Formula; Space group; System; Theory; Remark; Initial-state contribution to the In 3d core-level shift relative to substitutional In on the Ga site in charge state 0 [eV]
wurtzite GaN; P63mc, No. 186; In-for-Ga substitution complexed with a N-site vacancy, charge +3, atom: In with 3 N at 2.05 to 2.07 Å, part of the defect; r²SCAN ΔSCF; such values missed their lab check, which had only other elements; 2.13